Calculated properties

[r2SCAN] MgPbSn2Te4 (magnesium lead tin telluride) (Cmmm): density = 6.468 g/cm³, mean distance to the nearest neighbour = 3.096 Å
[r2SCAN] IrSb (iridium antimonide) (Fm-3m): density = 13.21 g/cm³, mean distance to the nearest neighbour = 2.703 Å, lattice constant a = 5.405 Å, shortest distance from Ir to another atom = 2.703 Å